- bare CoSi2(111), ending in a Si-Co-Si trilayer, I atom (bonded to Ti) of intact adsorbed TiI4, coverage 0.91 per nm²: r²SCAN+rVV10 (remark: partly dissociated, with a bond stretched by over 18%; at best metastable, as a reacted form is lower) I–Ti bond length 2.60 Å, perpendicular height above the outermost heavy atom of the adsorbate-free substrate 3.6 Å